First-principles data

amorphous SiO2 surface with a coverage of 4.1 OH/nm², etch step (*O)3SiF + CF4(g) → (*O)2SiF2 + *OCF3 (CF4 breaking the Si-O back bond), Si site with initial bond lengths Si-F 1.56 Å and Si-O 1.61, 1.62, 1.63 Å, breaking the 1.63 Å bond, 1.45 nm² cell
functional: r2SCAN+rVV10
remark: one patch of a glass that a learned potential made; one site of one small amorphous model; the surface is metastable, as it has a lower form; so low a frequency is only rough
lower bound on the imaginary frequency of the transition state: 104 cm⁻¹